Task: estimate the rev-vdW-DF2 result for GeBiSbSe4 (space group R3m).
Answer: lattice constant a 4.064 Å and lattice constant c 39.04 Å